DFT results

1. tetragonal Mg4S2TeSe [P-4m2]: DFT-PBEsol harmonic mean of the directional hole effective masses 0.661 mₑ
2. tetragonal TiPbO3 [P4mm], uniaxial [110] strain of -1.6%: DFT-PBEsol harmonic mean of the directional hole effective masses 0.476 mₑ, strain energy per atom 1.095 meV per atom, uniaxial stress σ (positive in tension) -2.015 GPa
3. SrSnO2 [P21/m], +2.25% shear strain between [001] and [010]: DFT-PBE harmonic mean of the directional hole effective masses 2.835 mₑ
4. orthorhombic SnSi2C3 [Imm2]: DFT-PBE (remark: doubtful) harmonic mean of the directional hole effective masses 0.661 mₑ